Simulation summary

Calculations on CsYHgSe<sub>3</sub> (Cmcm) with HSE06 hybrid DFT yield a calculated E<sub>gap</sub> of 2.37 eV. As measured, it has an optical gap of 2.54 eV (orthorhombic, single crystal, (001) face).
Calculations on ZrTi2V (P4/mmm) with N12 yield a density of states within about 0.4 eV of the Fermi energy of 1.634 states/eV per atom.
Calculations on tetragonal SrCuO<sub>2</sub> with PBEsol+D3(BJ) yield a density of states within about 0.4 eV of the Fermi energy of 0.210 states/eV per atom.
Calculations on a neutral P monovacancy (VP) (site 4 of 6) in InGaAl4P6 (P3m1) (48-atom cell, chemical potentials of the pure elements) with MACE-MPA-0 (machine-learned potential) yield a defect formation energy of 3.51 eV.
Calculations on a (100) slab of Ru<sub>2</sub>CuAl<sub>3</sub> (P4/nmm) (6.3 Å slab) with SevenNet-l3i5 (machine-learned potential) yield a γ<sub>surf</sub> of 1.82 J m-2.
Calculations on Al<sub>2</sub>B<sub>2</sub>P<sub>3</sub>Sb (R3m) with HLE17 yield a directionally averaged hole effective mass (harmonic mean) of 0.306 m₀.
Calculations on a (101) slab of Nb<sub>2</sub>Si (I4/mcm) (7.8 Å slab) with r²SCAN+SOC (remark: doubtful: it includes the strain energy of another functional's geometry) yield a γ<sub>surf</sub> of 2.50 J m-2.
Calculations on MgAlGaO<sub>4</sub> (Cm) with DFT (PBEsol) yield a max. Γ phonon freq. (computed cell) of 726.8 cm⁻¹ and an E<sub>mix</sub> (ref. MgAl<sub>2</sub>O<sub>4</sub> and MgGa<sub>2</sub>O<sub>4</sub>, both R3m) of -13.53 meV atom⁻¹.
Calculations on silicon on the indium site (next to 11 Ag and 1 In) in Ag<sub>13</sub>In<sub>3</sub> (Amm2) (1 out of 6) with r2SCAN meta-GGA yield a substitutional energy of 1.14 eV.
With DFT (PBEsol), we obtain for the (11-20) surface of PdPt2NiGe2 (P3m1) (8.0 Å film) a work function φ of 4.96 eV.
With r2SCAN meta-GGA, we obtain for ordered In<sub>0.8</sub>Al<sub>0.1</sub>Ga<sub>0.1</sub>P<sub>0.6</sub>Sb<sub>0.4</sub> (C2) a directionally averaged hole effective mass (harmonic mean) of 0.090 m₀ and an E<sub>mix</sub> (ref. In<sub>4</sub>GaP<sub>3</sub>Sb<sub>2</sub> and In<sub>4</sub>AlP<sub>3</sub>Sb<sub>2</sub>, both Imm2) of 0.295 meV atom⁻¹.
With N12, we obtain for Nb<sub>2</sub>WTiO<sub>8</sub> (Cmmm) (remark: doubtful: it includes the strain energy of another functional's geometry) an enthalpy of formation of -2.43 eV/atom.
Calculations on a (110) slab of TiNbMoZn (P4mm) (4.6 Å slab) with DFT-LDA yield a density of states within about 0.2 eV of the Fermi energy of 1.095 states/eV per atom.
With HSE06+D3(BJ), we obtain for ZrTi<sub>2</sub>Sn<sub>2</sub>S<sub>10</sub> (C2/m) a calculated E<sub>gap</sub> of 1.13 eV.
With SG4, we obtain for a (110) slab of V<sub>3</sub>Cr (P4/mmm) (4.1 Å slab) (remark: doubtful: it includes the strain energy of another functional's geometry) a γ<sub>surf</sub> of 3.00 J m-2.
Calculations on Hg<sub>3</sub>S<sub>2</sub>Se (Cc) with Stillinger-Weber (force field) (remark: without LO-TO splitting) yield an ω<sub>max</sub>(Γ) of 344 cm⁻¹.
With DFT (PBEsol), we obtain for Ce substituting for W in NiWO4 (P2/c) (1 in 4) (remark: not the ground state) a lattice parameter a of 4.557 angstrom, a b lattice parameter of 5.523 angstrom, a c-axis lattice parameter of 5.068 angstrom, an average bond length at the dopant site (6 nearest neighbors) of 2.231 angstrom and a ΔV/V (per-atom volumes) of 2.206 %.
Calculations on In3Ga3SeTe5 (Cm) with HSE06+D3 yield a cell volume per atom of 32.5 Å^3/atom.
Calculations on Ti<sub>5</sub>Ta<sub>5</sub>Si<sub>6</sub> (Amm2) with vdW-DF3-opt1 yield a density of states within about 0.4 eV of the Fermi energy of 0.727 states/eV per atom.
With HSE06 hybrid DFT, we obtain for Ni4Cu4AlIn5 (Amm2) (remark: doubtful: it includes the strain energy of another functional's geometry) an enthalpy of formation of -0.12 eV/atom.
With r2SCAN meta-GGA, we obtain for iron on the aluminum site in LaPtNiAl (R3m) (1 out of 8) a substitutional energy of 1.54 eV.
With HSEsol, we obtain for ordered Ta<sub>3.5</sub>Nb<sub>0.5</sub>N<sub>3</sub> (C2/m) a density of states within about 0.4 eV of the Fermi energy of 0.260 states/eV per atom and an E<sub>mix</sub> (ref. Nb<sub>4</sub>N<sub>3</sub> and Ta<sub>4</sub>N<sub>3</sub>, both I4/mmm) of 1.513 meV atom⁻¹.
With r2SCAN meta-GGA, we obtain for TiNbSb (I4mm) a lattice parameter a of 3.545 angstrom, a c-axis lattice parameter of 8.873 angstrom, a mass density of 7.817 g cm⁻³, a mean NN distance of 2.900 angstrom and a min. internuclear distance of 2.891 angstrom.
With r2SCAN meta-GGA, we obtain for the (10-10) surface of Fe6Ge2P (P-62m) (5.5 Å film) a mean NN distance of 2.348 angstrom, a slab thickness d between the centres of the outermost atoms of 4.135 angstrom and a min. internuclear distance of 2.203 angstrom.